CHCHCHCH on the Hf/N-terminated (100) surface of HfN
functional: rev-vdW-DF2
d_min(C–Hf), adsorbate C to surface Hf: 2.28 Å
maximum C-H bond length within the adsorbate: 1.11 Å
r_max(C–C), adsorbate-internal bonds: 1.45 Å